formula, space group, system, theory, remark, result
trigonal Ti₆In₂N(101̄0) surface, P3̄m1, t_film = 5.1 Å, r2SCAN+D3(BJ)-ATM, -, surface energy γ 1.93 J/m^2
tetragonal PtAgCu₂, P4/mmm, -, HSE06 hybrid DFT, -, electronic DOS in a window of about ±0.4 eV centered on the Fermi energy 0.256 states/eV per atom
tetragonal MgTaNi₂, P4/mmm, -, r2SCAN meta-GGA, -, electronic DOS in a window of about ±0.2 eV centered on the Fermi energy 0.500 states/eV per atom; average Fermi velocity 4.310 10⁵ m/s
tetragonal Ir₃Ga₂Al, P4/mmm, -, DFT (PBEsol), -, electronic DOS in a window of about ±0.2 eV centered on the Fermi energy 0.373 states/eV per atom; isotropic shear modulus μ (Hill approximation) 72.80 GPa; aggregate Young's modulus Y (VRH) 198.7 GPa; elastic constant C11 327.7 GPa; elastic constant C12 189.5 GPa; elastic constant C13 216.8 GPa
hexagonal Ti₃VC₂, P6₃/mmc, "substitutional Mn impurity at the vanadium site (Mn_V), substituted fraction x = 1/8", DFT (PBEsol), -, substitution energy E_sub -0.35 eV
tetragonal ordered Mg₀.₅Cd₀.₂₅Zn₀.₂₅S, I4̄2m, "substitutional Ag impurity at the Cd site (Ag_Cd), substituted fraction x = 1/5", DFT (PBEsol), -, cell spin magnetic moment 0.923 μ_B; largest single-site spin moment (m_max) 0.190 μ_B
cubic ScPt₇, Fm3̄m, "neutral Pt vacancy defect (Vac_Pt) (next to 10 Pt and 2 Sc), 32-site supercell, μ_Pt at the Pt-rich limit", HSE06 hybrid DFT, doubtful: it includes the strain energy of another functional's geometry, defect formation energy 1.38 eV
cubic MgCu₄Bi, F4̄3m, "substitutional Pt impurity at the Cu site (Pt_Cu), substituted fraction x = 1/16", r2SCAN meta-GGA, -, unit cell dimension a 7.184 Å; average distance from the dopant site to its 6 nearest neighbors 2.619 Å; relative change in volume per atom 1.035 %
rock-salt NbC, -, "substitutional Y impurity at the Nb site (Y_Nb), substituted fraction x = 1/27", r2SCAN+D3(BJ)+SOC, -, electronic DOS in a window of about ±0.4 eV centered on the Fermi energy 0.353 states/eV per atom
tetragonal UAsS(100) surface, P4/nmm, t_film = 3.8 Å, DFT (PBEsol), -, surface energy γ 1.13 J/m^2
cubic ZrAuZn₂(110) surface, F4̄3m, t_film = 6.8 Å, HSE06 hybrid DFT, -, electronic DOS in a window of about ±0.2 eV centered on the Fermi energy 0.450 states/eV per atom
orthorhombic BaGa₂Si₂(100) surface, Cmcm, t_film = 4.3 Å, DFT (PBEsol), -, E_vac − E_F 3.58 eV
cubic Ti₃Cu₂O, P4₁32, -, DFT (PBEsol), -, formation energy -1.03 eV/atom
Heusler TiCo2Al, Fm-3m, "Cu substituting for Ti, 25% Cu", r2SCAN meta-GGA, -, electronic DOS in a window of about ±0.4 eV centered on the Fermi energy 0.543 states/eV per atom; electron spin polarization in an energy window around E_F 13.85 %; largest single-site spin moment (m_max) 0.894 μ_B
Ba4IrO6, R-3c, "Cs substituting for Ba (8-fold site), 1 in 16", EV93, -, cell spin magnetic moment 4.996 μ_B; largest single-site spin moment (m_max) 0.796 μ_B
tetragonal ordered In₀.₄Ga₀.₄Al₀.₂Sb, I4̄m2, -, PET-OMat-S+D3(BJ) (machine-learned potential), -, lowest zone-center optical phonon frequency (negative if imaginary) 33.78 cm-1
cubic Mg₂Ge, -, "substitutional Bi impurity at the Mg site (Bi_Mg), substituted fraction x = 1/32", DFT (PBEsol), doubtful, substitution energy E_sub 1.57 eV
trigonal Nb₃Fe₇CoAl, P3m1, "neutral Nb vacancy defect (Vac_Nb) (next to 12 Fe and 4 Nb), 36 atoms per supercell, pure elements as reference", MACE-MPA-0 (machine-learned potential), not the ground state, defect formation energy 2.67 eV
tetragonal YCuOSe(100) surface, P4/nmm, t_film = 9.6 Å, HSE06 hybrid DFT, -, E_vac − E_VBM 4.16 eV
monoclinic Sc₃SbTe₂, C2/c, -, SevenNet-l3i5 (machine-learned potential), -, formation energy -1.13 eV/atom
tetragonal Sc₄CoCu₃(110) surface, P4/mmm, t_film = 4.5 Å, HSE06 hybrid DFT, -, E_vac − E_F 3.49 eV
monoclinic Si, P2₁/m, "neutral Si vacancy (Vac_Si) (site 3 of 9), 36 atoms per supercell, pure elements as reference", DFT-LDA, doubtful: it includes the strain energy of another functional's geometry, defect formation energy 2.90 eV
tetragonal MgGa₂GeN₄, I4̄2m, "substitutional S impurity at the N site (S_N), substituted fraction x = 1/20", DFT (PBEsol), -, calculated maximum bandgap in the neighbourhood of the Fermi energy 1.885 eV; calculated gap between the highest occupied and lowest unoccupied levels 0.000 eV
cubic ordered Hf₀.₂₅Zr₀.₇₅CoNiZn, P4̄3m, -, r2SCAN meta-GGA, -, formation energy -0.27 eV/atom